Calculated properties

β-Si3N4, Ir in an interstitial position, charge +1, spin 1, about S6 symmetry, nucleus: Si with 4 N at 1.71 to 1.76 Å, 2.81 Å from the atom with the most spin, mean of 6 alike
functional: r2SCAN on HSE06 geometries
atomic spin population (Voronoi partitioning): -0.003 electrons